Simulation summary

Zn3CdO4 (P-43m)
functional: SevenNet-l3i5 (machine-learned potential)
G_VRH: 30.51 GPa
VRH Young's modulus: 84.46 GPa
maximum phonon frequency at Γ (simulation cell): 495.1 cm^-1
ΔE_mix vs. F-43m ZnO and F-43m CdO: 24.71 meV/atom
Poisson's ratio (Voigt–Reuss–Hill average): 0.384
longitudinal wave speed cL in a polycrystal: 5.315 km/s

(110) zinc-blende Si0.5Ge0.5 surface, 9.8 Å film, hydrogen-capped
functional: DFT-PBEsol
surface energy γ relative to the bulk crystal and gas-phase H2: 0.253 J m-2